Computed values

## ScAsSe2Te (space group R3m, #160)
PBE+D3(BJ) results
formation energy: -0.73 eV per atom

## GeSb2SeTe3, two-dimensional crystal
LDA results
remark: doubtful
electron affinity: 5.19 eV

## Cu3NiO4 (space group Pmn21)
PBE+U results
formation energy: -0.75 eV per atom

## ScAlO3 (space group R3m, #160)
PBE results
elastic Debye temperature: 761.4 K